Computed values

According to r2SCAN+rVV10, P2WO8 in P-3m1 has a heat of formation of -2.25 eV/atom.

At the PBEsol level, a hcp cobalt metal(0001) slab in P63/mmc (17.9 Å film) shows a mean nearest-neighbour distance of 2.410 Å, a film thickness measured between the outermost atomic centers of 15.78 Å and a minimum distance between any two atoms of 2.389 Å.

At the r2SCAN level, NiAgPd2In in Cm shows an average DOS within approximately ±0.4 eV of the Fermi level of 0.547 states/eV per atom, a near-E_F spin polarization of -38.51 % and a largest single-site spin moment (m_max) of 1.068 Bohr magnetons.

According to LDA, a Br dopant on a S site in BSF in Amm2 (1 in 8) (remark: doubtful) has a total spin moment per cell of 0.000 Bohr magnetons and a largest single-site spin moment (m_max) of 0.000 Bohr magnetons.